Computed values

MgAt2 (P42/nmc) | r2SCAN+D3(BJ) | electron effective mass 0.21 m0